First-principles data

SnGeSi4 [I-4m2, no. 119] ([110], [001] shear strain component = +3.6%) was studied in r²SCAN, where its calculated band gap E_g equals 0.38 eV.

Cs3K2AgSb2 [R-3m] was studied in LDA, where its modulus of rigidity (Hill average) equals 9.65 GPa, its aggregate Young's modulus Y (VRH) equals 24.69 GPa, its elastic stiffness coefficient c11 equals 36.26 GPa, its elastic stiffness coefficient c12 equals 13.09 GPa and its elastic stiffness coefficient c13 equals 6.33 GPa.

Ti2CuAg3 [P-6m2, no. 187] (-0.75% biaxial strain parallel to (11-20)) was studied in HSE03, where its calculated band gap E_g equals 0.00 eV.

Within PET-OMat-S+D3(BJ) (machine-learned potential), RbLiTeO4 [I-4] is found to have a modulus of rigidity (Hill average) of 13.52 GPa, an aggregate Young's modulus Y (VRH) of 34.41 GPa, an elastic stiffness coefficient c11 of 53.70 GPa, an elastic stiffness coefficient c12 of 21.28 GPa, an elastic stiffness coefficient c13 of 12.79 GPa and an elastic stiffness coefficient c33 of 34.45 GPa.

NiMoO3 [R-3, no. 148] (+2% biaxial strain parallel to (0001)) was studied in r²SCAN, where its net spin moment equals 0.19 μ_B/atom.

Within r²SCAN, CaLiSn [I4/mmm, no. 139] is found to have a volume per atom of 26.0 Å³/atom.

Within GGA-PBEsol, CaYAu2Ge2 [P-3m1, no. 164] is found to have a B_0 of 75 GPa.

Within GGA-PBEsol, MgTe [F-43m] (+1% uniaxial strain along [110]) is found to have an energy relative to the unstrained structure of 0.328 meV per atom and a uniaxial stress (tension positive) of 0.322 GPa.

ZnVF6 [R-3m] was studied in r2SCAN-L, where its net spin moment equals 0.12 μ_B/atom.

silver tantalate (AgTaO3) [C2/m, no. 12] was studied in HSE, where its calculated band gap E_g equals 3.27 eV.

MgNi2Zn3 [P6/mmm] was studied in r²SCAN (remark: without LO-TO splitting), where its highest phonon wavenumber at q = 0 (without LO–TO splitting) equals 323 1/cm.

Al3BAs4 [Pmm2, no. 25] was studied in GGA-PBEsol, where its calculated band gap E_g equals 0.72 eV.

Pt2Au3 [R-3m, no. 166] (+2% biaxial (0001) strain at constant perpendicular cell length) was studied in EAM (force field), where its min. optical phonon freq. at Γ (imag. as negative) equals 24.82 1/cm.

ordered Mg0.4Cd0.6Se0.4S0.6 [Cm, no. 8] was studied in r²SCAN, where its formation energy per atom equals -1.11 eV/atom.

Within GGA-PBEsol, Sr3Hf2PbO9 [P-3m1] (on the lattice of Ba3Hf2PbO9) is found to have a calculated direct gap E_g,dir of 2.996 eV.

Within HSE, Ca2ZnAl3 [R-3m, no. 166] (remark: doubtful: it includes the strain energy of another functional's geometry) is found to have a formation energy per atom of -0.30 eV/atom.

La2Mn2O3Te2 [Immm, no. 71] was studied in optB86b-vdW, where its calculated band gap E_g equals 0.31 eV.

Within GGA-PBEsol, ordered GaAs0.8Sb0.2 [R3m, no. 160] (with the lattice vectors of In5As4Sb) is found to have a min. optical phonon freq. at Γ (imag. as negative) of 37.80 1/cm.

ordered Ba0.75Sr0.25CuSb [C2/m, no. 12] was studied in r²SCAN, where its density equals 6.031 g/cc, its average nearest-neighbor distance ⟨d_NN⟩ equals 2.925 Å, its cell parameter a equals 20.45 Å, its b-axis lattice constant equals 4.575 Å, its cell parameter along the c axis equals 7.924 Å and its angle between the a and c axes of the conventional cell equals 112.8 degrees.

Within vdW-DF-cx, ZrSn2O6 [P-31m, no. 162] is found to have a calculated band gap E_g of 3.02 eV.

Within GGA-PBEsol, Mn2SiMoC4 [P3m1, no. 156] is found to have a B_0 of 208 GPa.

Within MACE-MPA-0 (machine-learned potential), MoNi3 [P6_3/mmc, no. 194] is found to have a modulus of rigidity (Hill average) of 87.54 GPa, an aggregate Young's modulus Y (VRH) of 229.9 GPa, an elastic stiffness coefficient c11 of 327.4 GPa, an elastic stiffness coefficient c12 of 144.3 GPa, an elastic stiffness coefficient c13 of 139.6 GPa and an elastic stiffness coefficient c33 of 345.4 GPa.

InGa2P3 [P3m1] (+0.8% biaxial strain in the (0001) plane) was studied in r²SCAN, where its energy relative to the unstrained structure equals 1.513 meV per atom and its average in-plane stress (σ_xx + σ_yy)/2 (tensile > 0) equals 1.400 GPa.

CaGa3Al [I4mm, no. 107] was studied in PET-OMAD-S (machine-learned potential), where its volume per atom equals 19.9 Å³/atom.